Simulation summary

formula; symmetry; functional; Vzz at the Sc nucleus [×10²¹ V/m²]; η of the EFG at Sc; abs(CQ) for Sc [MHz]; position of the highest-frequency peak in the scandium NQR spectrum [MHz]
ScZn5 intermetallic; P6/mmm; r2SCAN; 1.54; 0.00; 8.17; 1.75